Calculated properties

diamond cubic Si (space group No. 227), defect pair of a substitutional gallium impurity and a substitutional gold impurity, minimum-energy configuration at every charge state by DD-r2SCAN -> defect relaxation volume in charge state -1 at E_F = E_VBM 6.1 Å3, relaxation volume at charge -1, Fermi level at the bottom of the conduction band 8.8 Å3, lower bound over defect orientations of the formation energy change per unit tensile biaxial strain in the (001) plane, charge -1, Fermi level at VBM -96 meV/%, maximum dE_f/dε over defect orientations for biaxial tensile strain in the (001) plane, q = -1, E_F at the VBM -24 meV/%, strain sensitivity of the defect formation energy under [110] uniaxial tensile stress, signed minimum over orientations (q = -1, Fermi level at VBM) -121 meV/%, max ∂E_form/∂ε for [110] uniaxial stress, tension positive, maximum taken over orientations, charge state q = -1, ε_F = VBM 31 meV/%
alpha-Ge, defect pair of a substitutional nitrogen impurity and a substitutional aluminum impurity, at the measured lattice, charge -2, Cs symmetry, local vibrational mode: the 3rd highest of 5 by r²SCAN (remark: the cell may be too small) -> harmonic vibrational frequency 345 1/cm, harmonic vibrational frequency (64-site supercell, single k-point) 345 1/cm, ν̃_harm (¹⁴N → ¹⁵N at the defect's N) 344 1/cm
Sc at the Σ7 (321)[-111] STGB of bcc Mo, Mo substitutional site, 2.9 Å off the boundary plane, 1 solute/0.93 nm² by r²SCAN (remark: this method missed its lab check) -> energy change on moving the solute from a substitutional site in bulk Mo to the segregation site 0.11 eV
amorphous multicomponent oxide with In, Ga and Zn cations in a mole ratio of 2:3:1, In atom (bonded to 6 O at 2.13 to 2.27 Å), pristine, quenched model 5 by HSE06 on r2SCAN geometries (remark: such values missed their lab check, which had only other elements; a learned potential made the glass) -> ¹¹⁵In nuclear quadrupole coupling constant (C_Q) -95 MHz
a-Ga-Zn-O (cation ratio Ga:Zn = 1:5), Ga atom (bonded to 4 O; 2.85 Å from the defect) at an O vacancy (charge +2; the missing O was bonded to 2 Ga and 1 Zn; nearest metals Zn at 2.3 Å, Ga at 2.9 Å, Ga at 2.9 Å, Zn at 3.0 Å and Zn at 3.2 Å) by LAK on r2SCAN geometries (remark: such values missed their lab check; a learned potential made the glass; includes a lasting rearrangement of the glass) -> gallium-71 quadrupolar coupling C_Q -14.9 MHz
Ni(CO)₄ adsorbed on the mixed nickel/silicon-terminated (111) face of NiSi already covered with 2.6 N(CH₃)₂ species per square nanometer, A = 1.16 nm² by rev-vdW-DF2 (remark: this method missed its lab check on clean surfaces) -> chemisorption or physisorption energy (negative if bound) -0.32 eV
Si₂CN₄ (space group No. 41), substitutional tin on the carbon site by HSE -> emission linewidth at 300 K for electron capture by the 0 charge state 0.79 eV
hydroxylated (-111) surface of monoclinic HfO₂ with 2.3 terminal OH/nm² and 2.3 bridging OH/nm², band of the wag of CH2 bonded to C and Ga (mixed with the rock of CH3 bonded to C; 2 modes per cell) at the reacting site after the step O-H* + GaEt3 → O-GaEt2* + C2H6, simulation cell of 1.3 nm² by rev-vdW-DF2 (remark: such values missed their lab check in r2SCAN+rVV10; the product may have lower forms) -> intensity-weighted ⟨ν̃_harm⟩ 1185 1/cm